Calculated properties

| Crystal | Space group | Functional | Result |
|---|---|---|---|
| ordered Hg0.5Zn0.5S | Cm | HSE06+SOC | undoped conductivity σ divided by scattering time τ at 900 K 0.00041 ×10¹⁸ per Ω m s |
| MgCdZn2O4 | I-42m | DFT-r2SCAN | maximum squared thickness-shear coupling factor 15.4 %; largest thin-film piezoelectric coefficient e31,f 0.95 C/m²; maximum piezoelectric energy-harvesting figure of merit (FOM) 11.3 GPa |